Simulation summary

compound & space group & system & method & remark & result \\
\hline
monoclinic ordered W0.5Mo0.5STe & Cm & 2D slab, 1 ML & vdW-DF-C09 & doubtful & electron affinity 4.72 eV \\
MoSiO4 & Cmmm & - & DFT (PBEsol) & - & energy of formation -2.35 eV per atom \\